compound  space group  system  functional  remark  result
AgCu(BF4)2  P-3m1  -  r2SCAN with spin–orbit coupling  The undoped crystal's own electrons and holes change the coefficient by 10 μV/K or more up to 10¹⁹ per cm³ at 600 K and up to 10²⁰ at 900 K, and the second set's often at heavier doping and lower temperature too. Those values, of which some even have their sign reversed, hang on the gap, and on giving electrons and holes the same relaxation time. r2SCAN usually makes a gap too narrow. HSE06 gives these bands a gap of 3.28 eV; The holes are so heavy that they may hop rather than move in bands, which the calculation assumes  intrinsic S at 900 K -599 uV/K
Mo2ZrO8  P-3m1  -  r2SCAN+rVV10  without LO-TO splitting  highest Γ-point phonon frequency 1017 cm⁻¹
ordered Ga0.75Al0.25P  I-42m  -  r2SCAN with spin–orbit coupling  -  ratio of electrical conductivity to relaxation time at 900 K without doping 0.00014 ×10¹⁸ per Ω m s
E-type Ho2Si2O7  Pnma  -  r²SCAN  -  √⟨u²⟩ per Cartesian component for Ho at 0 K 0.030 Å; √⟨u²⟩ per Cartesian component for Si at 0 K 0.040 Å; √⟨u²⟩ per Cartesian component for O at 0 K 0.056 Å
BeHgTe2  I-42d  -  r2SCAN+rVV10  -  V/N 27.7 Å³/atom
AgAlSeS  Cc  -  r²SCAN  -  frequency of the strongest Raman-active phonon 243 cm⁻¹; percentage of the total Raman spectral area in the strongest line 43; scattering efficiency of the most intense Raman band 640 ×10⁻⁹ per cm per sr; total Raman efficiency S_tot 1500 ×10⁻⁹ per cm per sr; directionally averaged high-frequency permittivity 5.68
rhombohedral FeBiO3  -  at T = 300 K  r2SCAN+U  -  median free path of the heat carriers 45 nm; thermal-conductivity-weighted median phonon group velocity 2.4 km s⁻¹; median relaxation time of heat-carrying phonons 17 ps
beta-Li2SO4  P21/c  electron carriers  HSE06 with spin–orbit coupling  -  maximum S²σ/τ at room temperature 3.3 ×10¹⁰ W/(m K² s); maximum S²σ/τ at 600 K 9.2 ×10¹⁰ W/(m K² s); maximum S²σ/τ at 900 K 16 ×10¹⁰ W/(m K² s)